Simulation summary

InGaZnO4 (R3m) containing 1.4×10²¹ cm⁻³ of Ge_Zn defects (11.1% of Zn sites), layered Ga/Zn ordering, periodically repeated neutral impurities, r2SCAN lattice of the pure host crystal, spin-orbit coupling not included by TASK on r2SCAN geometries (remark: not checked against measurements) -> penetration of the Fermi level into the conduction band of the impurity-free host with as many electrons in a uniform positive background 1.814 eV